First-principles data

When an N vacancy near the interface of Si3N4 deposited on the polar faces of Al0.25Ga0.75N (1.4 Å into amorphous Si3N4 from interface 2 (N face, (000-1), of Al0.25Ga0.75N), site bonded to 3 Si) is calculated with TASK (remark: one site in one model; not converged with the cell's size; the same calculation in HSE06 missed its lab check), the effective correlation energy U (negative for negative-U behavior), charge state 0 is -1.21 eV.